DFT results

In4Pd4Sr3 in Immm | DFT (r2SCAN) | average Bader volume per Sr atom 19.3 Å3 | average Bader volume per Pd atom 27.3 Å3 | average Bader volume per In atom 24.0 Å3
Ga5Re in Cmce | DFT (r2SCAN) | Vzz(Re) -5.85 ×10²¹ V/m² | EFG asymmetry (Re) 0.69 | unsigned quadrupole coupling constant (QCC) of Re 274 MHz | maximum rhenium nuclear quadrupole resonance (NQR) frequency 76.4 MHz
Ni3SnS4 in C2 | DFT (r2SCAN) | mean Bader charge on nickel atoms 0.58 e | mean Bader charge on tin atoms 1.41 e | mean Bader charge on sulfur atoms -0.79 e
BaWF6 in C2/m | hybrid DFT (HSE06) | calculated minimum direct band gap 2.26 eV
Y3P2S in P-3m1 | DFT (r2SCAN) | Vzz(P) 0.57 ×10²¹ V/m² | EFG asymmetry (P) 0.00 | Vzz(S) -1.07 ×10²¹ V/m² | EFG asymmetry (S) 0.00 | unsigned quadrupole coupling constant (QCC) of S 1.80 MHz | maximum sulfur nuclear quadrupole resonance (NQR) frequency 0.901 MHz
strontium thioaluminate (SrAl2S4) in Fddd | DFT (r2SCAN) | pressure coefficient of the band gap dE_g/dP -46.9 meV/GPa | calculated volume deformation potential of the band gap aV 2.00 eV | calculated dE_g^dir/d ln V 1.69 eV | bulk modulus under hydrostatic loading 42.6 GPa
PbKCsO3 in Cmcm | hybrid DFT (HSE06) | calculated minimum direct band gap 2.71 eV | calculated band gap with SOC 2.71 eV | calculated direct gap Eg,dir with spin-orbit coupling included 2.71 eV
Ir5TaTi6 in Cmmm | DFT (r2SCAN) | mean Bader charge on titanium atoms 1.45 e | mean Bader charge on tantalum atoms -0.19 e | mean Bader charge on iridium atoms -1.70 e
Ga2AuSr8 in C2/m | DFT (r2SCAN) | elastic stiffness constant C46 2.8 GPa
TiTcRuSb in F-43m | DFT (r2SCAN) | volume 15.4 A^3/atom
MgCd3O4 in P-43m | DFT (r2SCAN) | bulk modulus 111 GPa
BaHgO2 in P6322 | DFT (r2SCAN) | elastic stiffness constant C11 70.5 GPa | elastic stiffness constant C12 41.7 GPa | elastic stiffness constant C13 40.5 GPa | elastic stiffness constant C33 159 GPa | elastic stiffness constant C44 13.5 GPa